Computed values

[r²SCAN on r²SCAN+rVV10 geometries] bare Ge(100), with buckled dimers (p(2×2)), N atom (bonded to 2 C and Sn, and to Ge of the surface; one of 2 alike) of intact adsorbed Sn(NMe2)4, coverage 0.78 per nm² (remark: at best metastable, as a reacted form is lower): atoms-in-molecules (AIM) charge on N in the ground state = -1.25 e
[r²SCAN+rVV10] adsorbate-free bixbyite In2O3(111), etch step ClF3(g) → ClF2 (on 1 In and 1 O) + F (on 2 In) (ClF3 breaking its Cl-F bond), periodic slab with a lateral area of 1.78 nm²: fluorine–chlorine separation in the transition state for the bond that breaks = 1.93 Å
[G0W0@ωB97X-D3(BJ)//ωB97X-D3(BJ)] gaseous WI3, name: tungsten triiodide (remark: not checked against measurements): E_B of occupied level 1 (numbered from the HOMO, degenerate levels grouped) = 7.9 eV, E_B of occupied level 2 (numbered from the HOMO, degenerate levels grouped) = 9.0 eV, E_B of occupied level 3 (numbered from the HOMO, degenerate levels grouped) = 9.8 eV, E_B of occupied level 4 (numbered from the HOMO, degenerate levels grouped) = 10.3 eV, E_B of occupied level 5 (numbered from the HOMO, degenerate levels grouped) = 10.3 eV, E_B of occupied level 6 (numbered from the HOMO, degenerate levels grouped) = 10.6 eV
[r2SCAN meta-GGA] O interstitial in amorphous In-Ga-Zn-O (In:Ga:Zn = 3:1:1), defect charge state -1, O forming bonds of 1.93 Å with Ga and of 2.04 and 2.11 Å with In (remark: a learned potential made the glass): AIM charge q(O) of that atom = -1.20 e
[r²SCAN with a full core hole] amorphous In-Ga-Zn-O (In:Ga:Zn = 3:2:1), O atom (neighbours Ga at 1.93 Å (which has 4 O), In at 2.04 Å (4 O), In at 2.20 Å (5 O), In at 2.50 Å (5 O); 2.03 Å from the defect) at an O vacancy (charge +2; the missing O was bonded to 1 In, 1 Ga and 1 Zn; nearest metals Ga at 2.1 Å, Zn at 2.1 Å, In at 2.2 Å, Ga at 3.1 Å and Ga at 3.3 Å) (remark: such values missed their lab check; a learned potential made the glass): shift in the O K-edge absorption threshold with respect to the same atom without the defect = 0.58 eV, centre-of-gravity shift of the O K-edge absorption spectrum with respect to the same atom in the defect-free cell = 0.36 eV
[r²SCAN+rVV10] clean GaAs(110), reaction MeOH → OMe* + H* (dissociative adsorption), 1.35 nm² slab cell: transition-state Bader charge of the reacting Ga atom = 1.01 e, transition-state Bader charge of the reacting As atom = -0.54 e, transition-state Bader charge of the reacting O atom = -1.14 e, transition-state Bader charge of the reacting H atom = 0.09 e
[DFT (PBEsol)] amorphous InGaZnO4 surface carrying 6.9 × 10¹⁴ OH/cm², band of the bend of OH bonded to two Zn (mixed with the bend of OH bonded to Al and In; bend of OH bonded to Ga; the higher in wavenumber of 2 such; one mode per cell) at the reacting site before the step O-AlCl2* + H2O → O-AlCl(OH)* + HCl (earlier: AlCl3 monomer binds at O-H and loses Cl as HCl), lateral cell size 1.2 nm² (remark: not checked against measurements; one small patch, and a learned potential made the glass): IR intensity per cell with the field normal to the surface = 4.7 km/mol
[r2SCAN meta-GGA] an extra Cr atom in hydrogenated amorphous silicon nitride (SiN:H) with 20% H, mean over cells' lowest sites (remark: not checked against measurements; the glass is a bond-switching model; the guest binds to a flaw of the glass in some cells): double donor level (+1/+2) above E_v = 1.47 eV, donor level (0/+1) above E_v = 1.51 eV